Calculated properties

formula & system & theory & remark & surface-normal component of the infrared intensity per cell [km/mol] \\
\hline
slab of Si(001) with an otherwise unterminated 2×1 surface & band of the Ge-Cl stretch of Cl bonded to Ge (one mode per cell) at the reacting site before the step H* + Cl* → HCl(g) (at neighbouring atoms of two dimers in one row (Si-H and Ge-Cl)), 2.4 nm² surface cell & rev-vdW-DF2 & not checked against measurements & 16 \\
α-cristobalite SiO$_2$(101) slab bearing 4.9 NH$_2$ per square nanometer of surface & band of the rock of CH3 bonded to C (mixed with the rock of CH2 bonded to C and N; the 4th highest in wavenumber of 4 such; 2 modes per cell) at the reacting site after the step N-H* + Hf(NEtMe)4 → N-Hf(NEtMe)3* + HNEtMe, 1.6 nm² surface cell & rev-vdW-DF2 & not checked against measurements; one of several forms of this termination; the product may have lower forms & 0.9 \\